First-principles data

At the r²SCAN+rVV10, averaged at 300 K level, trigonal RbAlMo₂O₈ (space group P3̄m1) shows a direction-averaged hole mass of 3.03 mₑ.
According to r²SCAN+rVV10, averaged at 300 K, monoclinic BeP₂ (space group C2/c) has a direction-averaged hole mass of 0.38 mₑ.
According to r²SCAN, without spin-orbit coupling, averaged at 300 K, over all directions, tetragonal AgCuAl₂Te₄ (space group I4̄) has a direction-averaged hole mass of 0.66 mₑ.
At the a calculation of effective masses (r²SCAN on HSE06's structure, without spin-orbit coupling) level, rhombohedral CdAl₄Sb₄S (space group R3m) shows a direction-averaged hole mass of 0.58 mₑ, a mh* along the lightest direction of 0.39 mₑ, a hole effective mass in the heaviest direction of 7.82 mₑ, a DOS effective mass md* for holes of 1.27 mₑ, a vertical energy spacing from the valence band edge to the next band below of 0.00 eV and a minimum energy spacing between the highest and second-highest valence bands near the band edge of 0.00 eV.
According to r²SCAN+rVV10, averaged at 300 K, orthorhombic Li₂CdGeS₄ (space group Pmn2₁) has a direction-averaged hole mass of 1.55 mₑ.
According to r²SCAN+rVV10, without spin-orbit coupling, averaged at 300 K, over all directions, Al2TeS5 (space group P1) has a direction-averaged hole mass of 3.07 mₑ.
At the r²SCAN, averaged at 300 K, over all directions level, Ga4GeS4 (space group Pa-3) shows a direction-averaged hole mass of 1.03 mₑ.
At the r²SCAN+rVV10, averaged at 300 K level, rhombohedral RaTiO₃ (space group R3m) shows a direction-averaged hole mass of 2.64 mₑ.
According to r²SCAN, averaged at 300 K, over all directions, trigonal NaScP₂S₆ (space group P3̄1c) has a direction-averaged hole mass of 2.29 mₑ.
According to r²SCAN+rVV10, averaged at 300 K, rhombohedral MgZrO₃ (space group R3̄) has a direction-averaged hole mass of 3.68 mₑ.
According to r²SCAN+rVV10, averaged at 300 K, monoclinic Te₂O₅ (space group P2₁) has a direction-averaged hole mass of 3.63 mₑ.
According to r²SCAN+rVV10, averaged at 300 K, SrZrO3 (space group Pnma) has a direction-averaged hole mass of 4.12 mₑ.